| Formula | System | Theory | Mean bond length from Fe to the ligand's carboxyl O [Å] | Mean bond length from Fe to water [Å] | Number of hydrogen bonds donated to the outer waters | Number of hydrogen bonds accepted from the outer waters |
|---|---|---|---|---|---|---|
| [Fe(C2HO4)(H2O)5]2+ cation in aqueous media | octahedral, sextet, ligand bound by 1 carboxyl O, protonated at carboxyl O; ligand, in any protonation state: oxalate | B3LYP-D4/C-PCM with 12 explicit outer waters | 1.981 | 2.043 | 10 | 1 |